Calculated properties

We ran RPBE//r2SCAN+rVV10 on the reaction Br(g) → Br(surface) on initially bare Si(100), with buckled dimers (p(2×2)), after adsorbing 6.8 Br per nm² (1.18 nm² cell) (remark: r2SCAN+rVV10 missed its lab check on metals) and found that its mean reaction energy (from zero up to this coverage) is -3.03 eV.
When the reaction 1/2 S2(g) → S(surface) on initially clean Cu(110) after adsorption of 11.2 S atoms per nm² (0.72 nm² surface cell) is calculated with r2SCAN+rVV10 (remark: this method missed its lab check; a rebuilt layer, which a real surface needn't reach), the mean reaction energy (from zero up to this coverage) is -1.96 eV and the mean reaction energy (from 8.4 per nm² up to this coverage) is -0.93 eV.
When the reaction O(surface) + Cl2(g) → 2 Cl(surface) + 1/2 O2(g) on initially bare bixbyite In2O3(111), after replacing 3.4 O per nm² by 2 Cl each (1.78 nm² cell) is calculated with rev-vdW-DF2//r2SCAN+rVV10 (remark: not checked against measurements; a rebuilt layer, which a real surface needn't reach), the mean reaction energy (from zero up to this coverage) is -1.35 eV.
When the reaction OH(surface) + HCl(g) → Cl(surface) + H2O(g) on rearranged form of amorphous Al2O3 with OH, after replacing 1.8 OH per nm² by Cl (1.11 nm² cell) is calculated with r2SCAN+rVV10 (remark: not checked against measurements; a rebuilt layer, which a real surface needn't reach; one patch of a glass that a learned potential made), the mean reaction energy (from zero up to this coverage) is -0.23 eV and the mean reaction energy (from 0.9 per nm² up to this coverage) is -0.07 eV.
When the reaction HF(g) → HF(surface, split or whole) on fluorinated monoclinic ZrO2(001), with 7.5 bridging F per nm², after adsorbing 3.7 HF per nm² (1.07 nm² surface cell) is calculated with HSE06//r2SCAN+rVV10 (remark: not checked against measurements), the mean reaction energy (from zero up to this coverage) is -1.31 eV and the mean reaction energy (from 1.9 per nm² up to this coverage) is -1.29 eV.
When the reaction OH(surface) + 1/2 Cl2(g) → Cl(surface) + 1/2 O2(g) + 1/2 H2(g) on hydroxylated wurtzite-structure ZnO(0001) with 5.6 bridging OH per nm², following replacement of 5.5 OH per nm² with Cl (1.08 nm² surface cell) is calculated with RPBE//r2SCAN+rVV10 (remark: not checked against measurements; the polar slab has an unscreened field), the mean reaction energy (from zero up to this coverage) is 0.58 eV.
We ran r2SCAN+rVV10 on the reaction Br(g) → Br(surface) on initially clean Al(110) after adsorption of 13.3 Br atoms per nm² (0.90 nm² surface cell) (remark: this method missed its lab check; a rebuilt layer, which a real surface needn't reach) and found that its mean reaction energy (from zero up to this coverage) is -3.16 eV.
When the reaction O(surface) + 2 HF(g) → 2 F(surface) + H2O(g) on surface-fluorinated rutile SnO2(110) with F in terminal (4.7 nm⁻²) and bridging (4.7 nm⁻²) sites, plus 2 F in place of each of 1.6 O atoms per nm² (1.29 nm² surface cell) is calculated with HSE06//r2SCAN+rVV10 (remark: not checked against measurements; a rebuilt layer, which a real surface needn't reach; sensitive to the slab's thickness), the mean reaction energy (from zero up to this coverage) is 0.14 eV and the mean reaction energy (from 0.8 per nm² up to this coverage) is 0.10 eV.
We ran (RPA+rSE)@PBEsol//r2SCAN+rVV10 on the reaction HCl(g) → HCl(surface, split or whole) on amorphous HfO2, initial OH coverage 6.7 nm⁻², adsorbed HCl amount 5.0 nm⁻² (1.20 nm² surface cell) (remark: not checked against measurements; a rebuilt layer, which a real surface needn't reach; one patch of a glass that a learned potential made; rSE may overbind here) and found that its mean reaction energy (from zero up to this coverage) is -1.17 eV.
We ran r2SCAN+rVV10 on the reaction O(g) → O(surface) on monolayer MoS2, after adsorbing 2.9 O per nm² (1.40 nm² cell) (remark: not checked against measurements; this coverage is unstable against its neighbours, or a lower structure was missed) and found that its mean reaction energy (from zero up to this coverage) is -3.35 eV.
We ran r2SCAN+rVV10 on the reaction OH(surface) + 1/2 Cl2(g) → Cl(surface) + 1/2 O2(g) + 1/2 H2(g) on Si0.5Ge0.5(100), with OH on each dimer's Si and H on its Ge, on alternate sides of the row, after replacing 2.4 OH per nm² by Cl (1.23 nm² surface cell) (remark: this method missed its lab check on metals; one random arrangement of the alloy) and found that its mean reaction energy (from zero up to this coverage) is 1.30 eV.
We ran r2SCAN+rVV10 on the reaction HCl(g) → Cl(surface) + 1/2 H2(g) on germanium (100) surface, initially bare with p(2×2) buckled dimers, with 4.7 × 10¹⁴ Cl atoms/cm² adsorbed (1.28 nm² surface cell) (remark: this method missed its lab check on metals) and found that its mean reaction energy (from zero up to this coverage) is -1.29 eV.
We ran RPBE//r2SCAN+rVV10 on the reaction S(g) → S(surface) on initially clean Ru(0001) after adsorption of 15.9 S atoms per nm² (0.76 nm² surface cell) (remark: r2SCAN+rVV10 missed its lab check; a rebuilt layer, which a real surface needn't reach) and found that its mean reaction energy (from zero up to this coverage) is -3.74 eV.
We ran r2SCAN+rVV10 on the reaction HF(g) → HF(surface, split or whole) on rearranged configuration of a-SiO2 with free surface OH after HF adsorption at 2.8 molecules/nm² (1.45 nm² surface cell) (remark: not checked against measurements; a rebuilt layer, which a real surface needn't reach; its edge-sharing tetrahedra may be unusually reactive; one patch of a glass that a learned potential made) and found that its mean reaction energy (from zero up to this coverage) is -1.72 eV and its mean reaction energy (from 1.4 per nm² up to this coverage) is -1.45 eV.
When the reaction O(surface) + 2 HBr(g) → 2 Br(surface) + H2O(g) on initially bare anatase TiO2(101), after replacing 2.6 O per nm² by 2 Br each (1.16 nm² cell) is calculated with RPBE//r2SCAN+rVV10 (remark: not checked against measurements), the mean reaction energy (from zero up to this coverage) is -0.29 eV and the mean reaction energy (from 1.7 per nm² up to this coverage) is -0.23 eV.
When the reaction HCl(g) → Cl(surface) + 1/2 H2(g) on initially bare InP(110), after adsorbing 10.9 Cl per nm² (1.47 nm² cell) is calculated with HSE06//r2SCAN+rVV10 (remark: r2SCAN+rVV10 missed its lab check on metals; a rebuilt layer, which a real surface needn't reach), the mean reaction energy (from zero up to this coverage) is -0.48 eV.
When the reaction F(g) → F(surface) on initially clean Mo(110) after adsorption of 21.5 F atoms per nm² (0.84 nm² surface cell) is calculated with RPBE//r2SCAN+rVV10 (remark: r2SCAN+rVV10 missed its lab check; a rebuilt layer, which a real surface needn't reach), the mean reaction energy (from zero up to this coverage) is -4.21 eV.
When the reaction NH2(surface) + HBr(g) → Br(surface) + NH3(g) on NH2/NH3-terminated AlN(0001) (3:1, one ligand on every top Al) after NH2-to-Br exchange at 3.0 sites/nm² (1.00 nm² surface cell) is calculated with HSE06//r2SCAN+rVV10 (remark: not checked against measurements; a rebuilt layer, which a real surface needn't reach; the polar slab has an unscreened field), the mean reaction energy (from zero up to this coverage) is -0.94 eV and the mean reaction energy (from 1.0 per nm² up to this coverage) is -0.96 eV.
We ran rev-vdW-DF2//r2SCAN+rVV10 on the reaction HBr(g) → Br(surface) + 1/2 H2(g) on initially clean Ir(111) after adsorption of 11.8 Br atoms per nm² (0.76 nm² surface cell) (remark: r2SCAN+rVV10 missed its lab check; a rebuilt layer, which a real surface needn't reach) and found that its mean reaction energy (from zero up to this coverage) is -0.65 eV.
When the reaction 1/2 H2(g) → H(surface) on initially clean Ni(111) after adsorption of 9.6 H atoms per nm² (0.62 nm² surface cell) is calculated with rev-vdW-DF2//r2SCAN+rVV10 (remark: r2SCAN+rVV10 missed its lab check; its electronic state is in doubt), the mean reaction energy (from zero up to this coverage) is -0.56 eV and the mean reaction energy (from 6.4 per nm² up to this coverage) is -0.60 eV.
We ran rev-vdW-DF2//r2SCAN+rVV10 on the reaction HCl(g) → HCl(surface, split or whole) on restructured a-Si3N4 with NH2 and NH groups after adsorption of 6.9 HCl molecules per nm² (1.16 nm² surface cell) (remark: not checked against measurements; a rebuilt layer, which a real surface needn't reach; its edge-sharing tetrahedra may be unusually reactive; one patch of a glass that a learned potential made) and found that its mean reaction energy (from zero up to this coverage) is -1.30 eV and its mean reaction energy (from 5.2 per nm² up to this coverage) is -0.91 eV.
When the reaction 1/2 H2(g) → H(surface) on initially clean Pt(111) after adsorption of 7.5 H atoms per nm² (0.80 nm² surface cell) is calculated with RPBE//r2SCAN+rVV10 (remark: r2SCAN+rVV10 missed its lab check; r2SCAN+rVV10's magnetism here may be an artefact), the mean reaction energy (from zero up to this coverage) is -0.31 eV and the mean reaction energy (from 5.0 per nm² up to this coverage) is -0.26 eV.
We ran r2SCAN+rVV10 on the reaction H(g) → H(surface) on initially bare W(110), after adsorbing 1.2 H per nm² (0.85 nm² cell) (remark: this method missed its lab check) and found that its mean reaction energy (from zero up to this coverage) is -3.18 eV.